Calculated properties

| Compound | System | Theory | Remark | Nearest-neighbour Zn–F distance, charge state -2 [Å] | off-center displacement of Zn (charge state -2) [Å] |
|---|---|---|---|---|---|
| fluorite calcium fluoride | Zn_Ca defect | DD-RSH-CAM | this charge state isn't settled | 2.77 | 0.00 |